Simulation summary

## triclinic Cd(OH)Cl·4H2O (P1)
r2SCAN+rVV10 results
magnetic moment per atom: 0.00 μB/atom